Computed values

Task: estimate the r²SCAN+rVV10 result for SiMe3(OMe) adsorbed on bare θ-TaN(0001), ending in Ta (adsorbed without dissociation, 1.12/nm²) (remark: this method missed its lab check; the surface is metastable, as it has a lower form; at best metastable, as a reacted form is lower in r2SCAN+rVV10).
Answer: adsorption energy E_ads (negative = exothermic) -1.10 eV

Task: estimate the ωB97M-V//PBE0-D3(BJ) result for the gas-phase reaction V(OtBu)4 → V(OtBu)3 + OtBu (remark: not checked against measurements).
Answer: bond dissociation enthalpy at 298 K 346.8 kJ/mol, ΔG_r at 298 K and 1 bar 274 kJ/mol, ΔG_r at 500 K and 1 bar 224 kJ/mol and ΔG_r at 700 K and 1 bar 175 kJ/mol

Q: What does r²SCAN give for SiO₂ (#152) (α-quartz type, relaxed shear deformation along [-12-1-3] on (01-11)) (remark: not checked against measurements; another distortion may set in much earlier; the indices depend on the axes' setting, which may be turned 180° about c from the usual one)?
A: The engineering shear strain γ_m corresponding to the stress maximum is 43.8 %.

Q: What does r²SCAN+rVV10//rev-vdW-DF2 give for L10 PdZn (#123) (remark: not checked against measurements; counts from a falsely ferromagnetic state of an element)?
A: The temperature-dependent free energy of formation evaluated at 200 °C in the harmonic approximation is -0.582 eV/atom, the temperature-dependent free energy of formation evaluated at 300 °C in the harmonic approximation is -0.579 eV/atom and the temperature-dependent free energy of formation evaluated at 400 °C in the harmonic approximation is -0.576 eV/atom.

Task: estimate the scalar-relativistic r²SCAN result for an isolated pair of neutral Ta and Au atoms (lowest electronic state found, relative to the separate atoms) (remark: not checked against measurements; lacks spin-orbit coupling, which matters here).
Answer: interatomic potential at 1.1 Å 187.6 eV, interatomic potential at 1.2 Å 117.2 eV, interatomic potential at 1.3 Å 73.37 eV, interatomic potential at 1.4 Å 45.83 eV, interatomic potential at 1.5 Å 28.35 eV and interatomic potential at 1.6 Å 17.12 eV

Q: What does ωB97M-V//ωB97X-D3(BJ) give for the product complex of the gas-phase silylation CoCp2 + SiH4 → Co(SiH3)Cp + CpH (spin-1/2 state) (remark: not checked against measurements)?
A: The enthalpy change from the free reactants at 298 K is 55.0 kJ/mol.

Task: estimate the r²SCAN on r²SCAN+rVV10 geometries result for an F atom (bonded to N; one of 3 alike) of gaseous nitrogen trifluoride (NF3) (molecule in isolation).
Answer: Q_Bader of F (ground state) -0.30 e and q_Bader(F) with the core hole (hole charge included) 0.23 e

Task: estimate the r²SCAN on r²SCAN+rVV10 geometries result for a surface W atom (bonded to 10 W, and to O of the adsorbate; 0.1 Å above the adsorbate-free surface's top heavy atom; one of 4 alike) beside reacted MeSO3H (split into CH3O2S (on W) and OH (on W)) on clean W(110) (at a coverage of 0.88/nm²) (remark: other products may be lower).
Answer: Q_Bader of W (ground state) 0.25 e, q_Bader(W) with the core hole (hole charge included) -0.30 e and full span of initial-state W 4f7/2 XPS shifts within the set of like atoms (highest − lowest) 0.10 eV

Q: What does RPBE on rescaled r²SCAN geometries give for interstitial H in NbC (Fm-3m) (under 1 bar of H2, if no compound forms) (remark: not checked against measurements; the defect's cell may have distorted, which slightly raises its energy)?
A: The base-10 logarithm of the solid solubility of hydrogen at 100 °C in atoms per matrix atom is -32.4, the base-10 logarithm of the solid solubility of hydrogen at 400 °C in atoms per matrix atom is -19.3 and the base-10 logarithm of the solid solubility of hydrogen at 800 °C in atoms per matrix atom is -13.3.

Task: estimate the LAK on r²SCAN geometries result for an O atom (bonded to 1 In, 1 Ga and 1 Zn; to 1 In and 3 Zn without the defect; 1.64 Å from the defect) at an O vacancy holding one H (charge +1; as H on metal; the missing O was bonded to 1 In, 1 Ga and 1 Zn; nearest metals In at 1.7 Å, Ga at 2.1 Å, Zn at 2.2 Å, Zn at 2.8 Å and Ga at 3.0 Å) in melt-quenched amorphous InGaZnO₄ (quench rate 3 K/ps) (remark: such values missed their lab check; a learned potential made the glass).
Answer: C_Q(¹⁷O) 4.85 MHz

Task: estimate the scalar-relativistic r²SCAN result for an isolated pair of neutral He and Ne atoms (lowest electronic state found, relative to the separate atoms) (remark: this method missed its lab check on noble gases' repulsion below 80 eV).
Answer: interatomic potential at 0.05 Å 4238.1 eV, interatomic potential at 0.07 Å 2733.0 eV, interatomic potential at 0.1 Å 1661.2 eV, interatomic potential at 0.125 Å 1185.3 eV, interatomic potential at 0.15 Å 880.1 eV and interatomic potential at 0.2 Å 521.2 eV

Task: estimate the ωB97M(2)//PBE0-D3(BJ) result for the gas-phase reaction Ti(NMe2)3(NEt2) → TiH(NMe2)3 + EtN=CHMe (remark: not checked against measurements).
Answer: reaction enthalpy at 298 K 170.0 kJ/mol

Q: What does DLPNO-CCSD(T)/CBS//B3LYP-D4 plus ωB97M-V/SMD solvation give for the aqueous cleavage of the Si-H bond of Si(OSiH3)2(SiH3)-H (a cluster model of silicon's native oxide) by F⁻ (microsolvated by 3 extra waters, 1 mol/L etchant, associative route) (remark: this method missed its lab check; no saddle was found, so a constrained structure stands in for it)?
A: The ΔG of TS1 for Si-F bond formation at 25 °C with respect to the separate reactants is 57.7 kJ/mol.

Q: What does detailed balance with unit sticking on optB88-vdW//rev-vdW-DF2 give for H₂ on CsCl-structured RuSi(110), mixed Ru/Si termination (remark: the same calculation in rev-vdW-DF2 missed its lab check on binding energies)?
A: The log10 of the desorption rate constant in s⁻¹ at 200 °C is 12.5, the log10 of the desorption rate constant in s⁻¹ at 300 °C is 12.8 and the log10 of the desorption rate constant in s⁻¹ at 400 °C is 13.1.

Task: estimate the r²SCAN result for the (40-41) twin boundary in WC-type WC (remark: not checked against measurements; a lower structure may exist).
Answer: work of separation relative to the crystal's relaxed free surfaces 4.74 J m-2

Task: estimate the B2GP-PLYP-D3(BJ)//ωB97X-D3(BJ) result for the gas-phase electron-impact dissociative ionization Fe(C₄H₆)(CO) + e⁻ → CO⁺ + Fe(C₄H₆) + 2e⁻ (ligand: butadiene) (remark: not checked against measurements).
Answer: thermodynamic threshold (T = 0 K) 15.98 eV

Q: What does LDA on r²SCAN+rVV10 geometries give for the TiN/o-Hf₀.₅Zr₀.₅O₂/TiN stack in short circuit ((001)-oriented Pca2_1 film, Ti-terminated (111) electrodes) (8 cation planes thick, ordered alloy, rock-salt TiN strained to fit the film, abrupt single-domain model, polarization counted from cubic fluorite, with 1 O added for each outermost cation at its top interface, polarized away from the top interface) (remark: not checked against measurements; the film became distorted at an interface; the reference film became distorted at an interface)?
A: The shift in the top-electrode electron injection barrier, referenced to the stoichiometric interface is 0.57 eV.

Task: estimate the GGA-PBEsol result for a rutile TiO₂ supercell (12 formula units) containing 1 oxygen vacancy and 2 Ga substituting for Ti (lowest arrangement found, stress-free, space group Pmm2, the ideal rutile cell's axes a ≤ b) (remark: not checked against measurements; the cell is polar, so this may be a frozen ferroelectric's response; its symmetry isn't settled; undoped rutile TiO2 comes out much too soft; includes local shifts around the defects).
Answer: ionic polarisation using formal charges 3.1 μC/cm²

Task: estimate the HSE06 on r²SCAN geometries result for an O atom (of a hydroxyl; neighbours Zn at 1.94 Å (which has 4 O), Zn at 2.10 Å (5 O), In at 2.21 Å (5 O); H at 1.060 Å; 1.06 Å from the defect) at interstitial H (charge -1; as a hydroxyl; nearest metals Zn at 2.1 Å, Zn at 2.3 Å, Ga at 2.3 Å, In at 2.7 Å and In at 3.0 Å) in amorphous In-Ga-Zn oxide (In:Ga:Zn = 2:1:1) (remark: such values missed their lab check; a learned potential made the glass; it may ionize in a larger cell; metals trap two of the electrons, and in HSE06 such forms are almost never as stable as charge +1).
Answer: C_Q(¹⁷O) 2.08 MHz and EFG asymmetry parameter η 0.48

Q: What does r²SCAN+rVV10 give for Mg-W co-doped wurtzite AlN with 6.25% Mg and 2.08% W on the cation sites (fully relaxed, single Al₄₄Mg₃WN₄₈ SQS, single domain)?
A: The frozen-ion piezoelectric stress coefficient e33 is -0.42 C/m², the ion-relaxation contribution to e33 is 2.09 C/m² and the clamped-ion elastic stiffness C33 is 455 GPa.

Q: What does ωB97M-V//ωB97X-D3(BJ) give for F atom elimination from SiOFBr upon gas-phase electron capture to leave the SiOBr⁻ anion (remark: not checked against measurements)?
A: The thermodynamic threshold (T = 0 K) is 2.72 eV.

Q: What does transition-state theory on optB88-vdW//r²SCAN+rVV10 give for the reaction TaCl5 → TaCl4* + Cl* at a full inhibitor layer of butanethiol (bound by BuSH → C4H9S* + ½ H2; 5.9 per nm²), less one molecule per cell, on clean Mo(110) (10 Pa gas pressure, 1.54 nm² cell) (remark: not checked against measurements; from a constrained structure, not a true saddle; its electronic state is in doubt; the adsorbed precursor is ionized, so this holds only at about one per cell; the top may be a constrained point on the way into the layer; with estimated vibrations)?
A: The log10 of the surface reaction rate constant relative to the adsorbed state, k in s⁻¹, T = 400 °C is 7.1.

Q: What does ωB97X-D3(BJ) give for gaseous HfCl2(NMe2)2⁺ (doublet, cation of: dichlorobis(dimethylamido)hafnium)?
A: The center–ligand internuclear distance R(Hf–Cl) is 2.319 Å, the smallest hafnium–nitrogen internuclear separation (central atom to ligand) is 1.979 Å, the maximum centre-to-ligand Hf–N distance is 2.170 Å, the θ_Cl-Hf-Cl is 121 degrees, the smallest ∠(Cl–Hf–N) is 106 degrees and the largest Cl–Hf–N bond angle is 113 degrees.

Task: estimate the rev-vdW-DF2//PBE0-D3(BJ) result for the gas-phase reaction Al(C2H5)I2 → AlI2 + C2H5 (remark: not checked against measurements).
Answer: reaction enthalpy at 298 K 286.6 kJ/mol

Q: What does r²SCAN+rVV10 give for single Re atom on defective monolayer h-BN (free-standing, single N vacancy) (remark: this method missed its lab check)?
A: The energy at the most stable site relative to bulk Re is 2.41 eV, the transition-state energy of through-layer migration, bulk rhenium as reference is 6.14 eV, the most favourable site energy, adatom on the perfect sheet taken as zero is -5.33 eV and the energy difference between the penetration transition state and an adatom on the pristine sheet, positive if the transition state is higher is -1.60 eV.

Task: estimate the ωB97X-D3(BJ) result for gaseous CaI⁺ (singlet, cation of: calcium monoiodide).
Answer: Ca partial atomic charge (Hirshfeld) 1.19 e and I partial atomic charge (Hirshfeld) -0.19 e

Q: What does PBEsol on rescaled r²SCAN geometries give for a free-standing [110] nanowire (d = 1.33 nm) of Au (#225) (23-atom repeat unit, axial transport at 300 K) (remark: not checked against measurements)?
A: The ballistic quantum conductance at ΔE_F = -0.2 eV is 16.9 G₀, the ballistic quantum conductance at ΔE_F = -0.1 eV is 16.8 G₀, the ballistic quantum conductance at ΔE_F = +0.1 eV is 14.6 G₀ and the ballistic quantum conductance at ΔE_F = +0.2 eV is 14.9 G₀.

Q: What does PBE0-D3(BJ)//ωB97X-D3(BJ) give for the gas-phase dissociative ionization e⁻ + IrHF → IrF + H⁺ + 2 e⁻ (remark: not checked against measurements; includes a large, rough spin-orbit shift; a ground state's spin is unsure)?
A: The thermodynamic threshold (T = 0 K) is 16.50 eV.

Task: estimate the r²SCAN+rVV10 result for the reaction SiCl4(g) → SiCl3* + Cl* (dissociative adsorption) at two neighbouring atoms of a step's edge (bare C and bare C) on otherwise H-terminated 4H-SiC(0001) with bilayer steps (surface cell area 2.62 nm²).
Answer: TS distance between the Si and C atoms that become bonded 3.52 Å, TS distance between the Cl and C atoms that become bonded 1.91 Å, d(Si–Cl) at the TS (bond cleaved) 2.23 Å and lower bound on ν_imag at the transition state 49 1/cm

Task: estimate the scalar-relativistic r²SCAN result for an isolated Sr⁰–Ta⁰ atom pair (spin-polarized (unrestricted), lowest state found).
Answer: net number of unpaired electrons at 1.4 Å 3, net number of unpaired electrons at 1.5 Å 3, net number of unpaired electrons at 1.6 Å 3, net number of unpaired electrons at 1.8 Å 5, net number of unpaired electrons at 2 Å 5 and net number of unpaired electrons at 2.2 Å 5

Q: What does r²SCAN+rVV10 give for AlEt3 adsorbed on bare Co(0001) (coverage 1.19 per nm², reacted: split into AlC4H10 (on Co) and C2H5 (on Co), 1 Al-C bond opened) (remark: this method missed its lab check; counts from the monomer, though the vapour can be largely dimers; other products may be lower)?
A: The ΔE_ads, reactive, from the gas phase (exothermic < 0) is -2.30 eV.

Task: estimate the r²SCAN+rVV10 result for a neutral Sb atom on Si's site in clean Si(001)-2×1, strained by +1.5% in its plane (2.44 nm² cell).
Answer: average antimony–host bond length in the first atomic layer of the surface 2.63 Å, average bond distance ⟨r⟩ to the surrounding host atoms for Sb in the second atomic plane 2.61 Å, mean length of the Sb atom's bonds to the host (in the third atomic layer (between the dimer rows)) 2.61 Å, mean length of the Sb atom's bonds to the host (in the third atomic layer (under a dimer row)) 2.79 Å, mean length of the Sb atom's bonds to the host (in the fourth atomic layer (between the dimer rows)) 2.60 Å and mean length of the Sb atom's bonds to the host (in the fourth atomic layer (under a dimer row)) 2.58 Å